The (110) surface of Co3CuAl4 in P2/m (11.5 Å film) was studied in PBEsol, where its work function equals 4.58 eV. Within PBEsol, a (100)-oriented film of La2Rh2Pd (about 9 Å thick (on the ordered crystal's own axes), with Lu for the outermost La) is found to have a work function of 3.85 eV. Within PBEsol, the (100) surface plane of Y4Ga2O in I4/mmm (4.5 Å film) (remark: doubtful: the cells may differ in a second way, such as a distortion that only some of them made, so their differences needn't come from the stated change) is found to have a work function of 2.72 eV. The (010) surface of Au2GeBi2 in P-1 (6.0 Å film) was studied in PBEsol, where its work function equals 4.28 eV. A (100)-oriented film of Pd2Zn5 (about 13 Å thick, with Mg for the outermost Zn) was studied in HSE06, where its work function equals 4.00 eV. Within vdW-DF2, a (010)-oriented film of Sc7Rh2Se2 (about 14 Å thick (on the ordered crystal's own axes), with Ir for the outermost Rh) is found to have a work function of 4.17 eV. The (111) surface plane of Ca2Rh in Fm-3m (3.9 Å film) was studied in r2SCAN+D3(BJ)-ATM+SOC, where its work function equals 2.67 eV. Within PBEsol, the (10-10) surface plane of Y3MnAl3Ge2 in P-62m (11.9 Å film) (remark: not the ground state) is found to have a work function of 3.15 eV. The (110) surface plane of RhPt2Al3 in P4/mmm (4.1 Å film) was studied in v2-sregTM, where its work function equals 4.95 eV. Within r²SCAN, the (001) surface of Ti8ZnSb2 in C2/m (6.4 Å film) is found to have a work function of 3.62 eV. The (110) surface plane of ZrRh5Al4 in P4/mmm (8.4 Å film) was studied in HISS, where its work function equals 4.46 eV. Within r2SCAN+SOC, the (001) surface of ZrInSn in Cmcm (10.4 Å film) is found to have a work function of 4.10 eV. The (110) surface plane of Ta5Mn4Rh in P4/mmm (8.5 Å film) was studied in r2SCAN+rVV10, where its work function equals 4.73 eV. The (010) surface plane of BaSr2RhO5 in Immm (11.9 Å film) was studied in r²SCAN, where its work function equals 3.86 eV. The (110) surface plane of ScV4Ru5 in P4/mmm (6.4 Å film) was studied in HSE06, where its work function equals 4.59 eV. Within r2SCAN+rVV10, the (001) surface plane of Fe3Pt4Ni2 in C2/m (7.6 Å film) is found to have a work function of 4.30 eV.